Computed values

According to RPBE, Nb2W5 in R-3m has an adsorption energy of H by RPBE of -0.84 eV, an adsorption energy of OH by RPBE of -1.34 eV and an adsorption energy of H less that of OH by RPBE of 0.50 eV.
According to RPBE, the (110) face of LaNiAsO in P4/nmm has an adsorption energy of H by RPBE of -0.28 eV, an adsorption energy of S by RPBE of -1.076 eV and an adsorption energy of H less that of S by RPBE of 0.80 eV.
At the RPBE level, the (100) face of V4Ge2C in Pmma shows an adsorption energy of H by RPBE of -0.35 eV.
At the RPBE level, the (102) face of chalcopyrite silver indium selenide in I-42d (remark: relaxed again to a volume 10% larger than its try's) shows an adsorption energy of H by RPBE of 0.34 eV.